GeSi2N4 [P2_1/m, no. 11], (010) surface, slab thickness = 5.9 Å by DFT-r2SCAN (remark: doubtful: it includes the strain energy of another functional's geometry) → surface energy γ 2.62 J/m^2